DFT results

We ran DFT (LDA) on Ga4B3P7 (Cm) (remark: doubtful: it includes the strain energy of another functional's geometry) and found that its enthalpy of formation is -0.24 eV/atom. We ran PBE+U on RbGaCrO4 (Imm2) and found that its a-axis length is 5.775 Å, its lattice parameter b is 8.888 Å and its c-axis lattice parameter is 9.867 Å. We ran PW91 on In4GaAlN6 (P3m1) (remark: doubtful: the gap is so narrow that the bands may be inverted) and found that its average electron effective mass is 0.05 mₑ. When ordered Ge0.625Si0.375 (Pmm2) is calculated with DFT-PBEsol, the theoretical E_g (direct) is 0.524 eV. When LiNbCl6 (R-3) is calculated with DFT-PBE, the bulk modulus K is 14 GPa. When Al5BAs6 (P3m1) is calculated with MACE-MPA-0 (machine-learned potential), the volume per atom is 22.1 Å³ per atom. When Li8VO6 (R-3) (+1% biaxial strain in the (0001) plane) is calculated with DFT-PBE, the largest atomic spin magnetic moment is 0.971 μB, the strain energy E_s is 0.907 meV/atom and the mean biaxial stress (tension positive) is 2.150 GPa. We ran HSE06@PBE on berlinite AlPO4 (P3_221) (+4.5% shear deformation between [0001] and [11-20]) and found that its theoretical E_g (direct) is 7.517 eV.